Simulation summary

Gd2In3Sn3 [Pmmm] by r2SCAN+rVV10 -> crystal elongation from the Wulff construction 1.01, equilibrium crystal shape (ECS) flatness 1.01, mean surface energy of the equilibrium morphology 0.775 J m⁻², formation energy of a 5-nanometer particle -0.369 eV atom⁻¹, Wulff crystal sphericity 0.91
Ti2CdN [P63/mmc] by DFT-r2SCAN -> crystal elongation from the Wulff construction 1, equilibrium crystal shape (ECS) flatness 1.01, dominant facet family's share of the equilibrium crystal shape (ECS) area 45.5 %, mean surface energy of the equilibrium morphology 1.79 J m⁻², formation energy of a 5-nanometer particle -0.904 eV atom⁻¹, Wulff crystal sphericity 0.93
Hf3PtN [Cmcm] by DFT-r2SCAN -> crystal elongation from the Wulff construction 1.08, equilibrium crystal shape (ECS) flatness 1.03, dominant facet family's share of the equilibrium crystal shape (ECS) area 34.9 %, mean surface energy of the equilibrium morphology 2.14 J m⁻², formation energy of a 5-nanometer particle -1.086 eV atom⁻¹, Wulff crystal sphericity 0.94
Hf6CN2 [P-31m] by DFT-r2SCAN -> crystal elongation from the Wulff construction 1.02, equilibrium crystal shape (ECS) flatness 1, dominant facet family's share of the equilibrium crystal shape (ECS) area 53 %, mean surface energy of the equilibrium morphology 2.017 J m⁻², formation energy of a 5-nanometer particle -0.893 eV atom⁻¹, Wulff crystal sphericity 0.90